{"compound": "triclinic RbB₂F₇", "space_group": "P1", "method": "HSE06, on the structure from r2SCAN", "high-frequency dielectric constant (HSE06)": 1.72}